crystal & case & theory & remark & shortest Ru–H bond [angstrom] & longest Ru-H bond distance [angstrom] & minimum Ru–Ru bond length [angstrom] & length of the longest ruthenium–ruthenium bond [angstrom] & Ru(surface)-N(adsorbate) bond distance [angstrom] \\
\hline
Ru(0001), with a full layer of H in fcc hollows & surface Ru atom (bonded to 2 H and 9 Ru, and to N of the adsorbate; 0.1 Å above the adsorbate-free surface's top heavy atom; one of 2 alike) beside intact adsorbed Al(NMe2)3, coverage 0.99 per nm² & r2SCAN+rVV10 & a bond of the surface opens & 1.83 & 1.87 & 2.66 & 2.81 & 2.53 \\